| formula | symmetry | system | functional | remark | result | experiment |
|---|---|---|---|---|---|---|
| MgLu2Zn | Fm-3m | - | DFT-PBEsol | without LO-TO splitting | highest zone-center phonon frequency 244 cm-1 | - |
| trigonal InSiTe3 | No. 162 | - | HSE03 | - | calculated smallest direct gap 1.160 eV | - |
| Li2Cu2SeTe | P-6m2 | - | OFR2 | - | volume 18.0 Å³/atom | - |
| monoclinic InGa3NAs3 | No. 6 | (010) plane strained biaxially by +1% | DFT-HSE06 | - | density of states within about 0.2 eV of the Fermi level 0.018 states/eV per atom; energy relative to the unstrained cell 2.375 meV/atom; mean in-plane stress, positive in tension 1.814 GPa | - |
| tetragonal Rb3TlCl4 | No. 139 | (100) plane strained biaxially by +1.5% | DFT-PBEsol | - | energy relative to the unstrained cell 2.059 meV/atom; mean in-plane stress, positive in tension 0.617 GPa | - |
| monoclinic InAlPSb | No. 6 | - | DFT-HSE06 | - | highest zone-centre vibration of the computed cell 386.6 cm⁻¹ | - |
| Li3Ag3In2Al4Se12 | I-4 | - | MACE-MPA-0 (machine-learned potential) | - | volume 25.7 Å³/atom | - |
| Ti6InGa | P-6m2 | - | MACE-MPA-0 (machine-learned potential) | without LO-TO splitting | highest zone-center phonon frequency 208 cm-1 | - |
| orthorhombic LaAgO3 | No. 40 | constrained to the LaCuO3 lattice | DFT-HSE06 | without LO-TO splitting | highest zone-center phonon frequency 696 cm-1 | - |
| tetragonal BeCd2Hg2Se5 | No. 119 | - | DFT-PBEsol | - | elastic constant C44 24.41 GPa; Poisson's ratio (Hill average) 0.356; longitudinal speed of sound in a polycrystal 3.466 km/s; transverse speed of sound in a polycrystal 1.639 km/s; elastic Debye temperature 185.6 K | - |
| Cu2GaAl3 | P-4m2 | - | MACE-MPA-0 (machine-learned potential) | - | formation energy -0.16 eV/atom | - |
| La4SnP | P4/mmm | - | DFT-PBEsol | - | phonon-limited resistivity at 300 K 58.6 μΩ cm | - |
| tetragonal MgScSi2 | No. 123 | constrained to the MgScGe2 lattice | DFT-r2SCAN | without LO-TO splitting | highest zone-center phonon frequency 277 cm-1 | - |
| infinite-layer CaCuO2 | - | - | DFT-r2SCAN | - | lattice constant a 3.833 Å; lattice constant c 3.164 Å; density 4.844 g/cm³; mean distance to the nearest neighbour 2.059 Å; shortest distance from Cu to its first shell of neighbours 1.917 Å; longest distance from Cu to its first shell of neighbours 1.917 Å | a = 3.85, c = 3.16 Å (tetragonal) |
| rhombohedral MgCd4S2Se3 | No. 160 | - | DFT-r2SCAN | - | calculated smallest direct gap 1.344 eV | - |
| Hf2N2Te | P63/mmc | - | DFT-HSE06 | - | density of states within about 0.2 eV of the Fermi level 0.040 states/eV per atom | - |
| tetragonal Nb2RuNi | No. 123 | - | DFT-r2SCAN | - | density of states within about 0.2 eV of the Fermi level 0.857 states/eV per atom; mean Fermi velocity 5.103 10⁵ m/s | - |
| HfPdNiAl | P63mc | - | DFT-PBEsol | - | volume 15.3 Å³/atom | - |
| Sc2TeSe | R3m | - | rev-vdW-DF2 | doubtful: it includes the strain energy of another functional's geometry | formation energy -1.44 eV/atom | - |
| tetragonal Rb2Mg2AsSb | No. 99 | - | DFT-r2SCAN | without LO-TO splitting | highest zone-center phonon frequency 276 cm-1 | - |
| La2Pt2SbP | P3m1 | - | DFT-HSE06 | - | density of states within about 0.2 eV of the Fermi level 0.336 states/eV per atom | - |
| tetragonal ZnAl2SnAs4 | No. 121 | - | DFT-HSE06 | - | calculated band gap 1.62 eV | - |
| Hg2SiGeSe2 | Pc | - | DFT-r2SCAN | doubtful: it relaxed to a cell whose proportions differ from the given one's by over 8% | mean electronic relative permittivity 14.17; long-wavelength refractive index (mean over directions) 3.765 | - |
| hexagonal Ni2Si (dinickel silicide) | No. 189 | - | LDA+SOC | - | density of states within about 0.2 eV of the Fermi level 0.388 states/eV per atom | - |